Simulation summary

DFT (PBEsol) run on NiCuZn (space group I4mm) finished: calculated density = 9.04 g/cm^3, DOS at the Fermi level = 0.37 per eV per atom
r2SCAN meta-GGA run on Ba3SnN (space group P63/mmc) finished: calculated density = 5.23 g/cm^3, signed distance to the hull of all other phases (positive above) = 11 meV/atom, atomisation energy per atom = 3.57 eV/atom, DOS at the Fermi level = 0.63 per eV per atom